Calculated properties

crystal, space group, case, measured, functional, remark, conduction band minimum below the vacuum level [eV]
tetragonal PbFI, "P4/nmm, No. 129", "sheet, 2 layers", -, DFT-PBE, -, 4.11
Al2NP, P3m1, "(11-20) surface, 5.2 Å film", -, DFT (LDA), -, 4.09
alpha-lead monoxide, -, "sheet, 2 layers", -, DFT (LDA), -, 2.88
Ga8Te3SeS4, -, sheet, -, DFT-r2SCAN, doubtful, 3.64
CdZnTe2, Cm, "(010) surface, 11.1 Å film", -, DFT-PBEsol, -, 3.72
tetragonal Mg2SnSiN4, "I-4, No. 82", "(100) facet, 11.8 Å film", -, r²SCAN+D3(BJ), -, 5.15
AgAlSSe, Cc, "(010) surface, 8.3 Å film", -, HSE03, -, 3.75
trigonal CaBe2As2, "P-3m1, No. 164", "(11-20) facet, 9.5 Å film", -, DFT (LDA), -, 3.26
wurtzite magnesium telluride, "P63mc, No. 186", "(11-20) facet, 11.5 Å film", -, DFT-PBE, -, 3.24
Bi2O2Se, I4/mmm, "(100) surface, 3.9 Å film", -, DFT-HSE06, -, 3.27
rhombohedral BiSbSe3, "R3m, No. 160", "sheet, 2 layers", -, PBE+D3(BJ), doubtful, 5.04
monoclinic Cd3SSeTe, "Cm, No. 8", "(010) facet, 8.7 Å film", -, PBE+D3, -, 4.09
Li2ZrF6, P-31m, "(10-10) surface, 12.9 Å film", -, DFT-PBEsol, -, 2.02
zincblende gallium antimonide, -, "(110) facet, 6.6 Å film", "electron affinity = 4.06 eV (single crystal, (110) face, photoelectric threshold minus gap)", DFT-PBE, -, 4.47
orthorhombic Ga3Al2Sb5, "Imm2, No. 44", "(100) facet, 8.7 Å film", -, DFT-PBE, -, 3.81
Sn, Ia-3, "(110) surface, 8.4 Å film, hydrogen-capped", -, DFT-PBEsol, -, 4.31